tetragonal YSi2(103) on an orthorhombic InS(010) substrate
functional: r2SCAN+rVV10
shortest nearest-neighbour distance across the interface: 2.20 Å
interface dipole (ID): -1.51 eV

orthorhombic Si2CN4(100) on a cubic C(110) substrate
functional: r2SCAN+rVV10
shortest nearest-neighbour distance across the interface: 1.38 Å

tetragonal AgGaTe2(101) on a trigonal GeO2(10-10) substrate
functional: r2SCAN+rVV10
shortest nearest-neighbour distance across the interface: 1.79 Å

hexagonal La(0001) on a monoclinic Ta2O5(110) substrate
functional: r2SCAN+rVV10
shortest nearest-neighbour distance across the interface: 2.33 Å
interface dipole (ID): -0.22 eV

tetragonal VNi3(001) on a SiO2(001) (P41212) substrate
functional: r2SCAN+rVV10
shortest nearest-neighbour distance across the interface: 1.82 Å
interface dipole (ID): -1.40 eV

rhombohedral Sb(01-15) on a monoclinic V2O5(001) substrate
functional: r2SCAN+rVV10
shortest nearest-neighbour distance across the interface: 2.46 Å
interface dipole (ID): -3.12 eV

W(110) (Im-3m) on a tetragonal AgGaS2(110) substrate
functional: r2SCAN+rVV10
shortest nearest-neighbour distance across the interface: 2.41 Å
interface dipole (ID): 0.63 eV

trigonal NiTe2(0001) on a TiO2(101) (I41/amd) substrate
functional: r2SCAN+rVV10
shortest nearest-neighbour distance across the interface: 3.02 Å
interface dipole (ID): -0.51 eV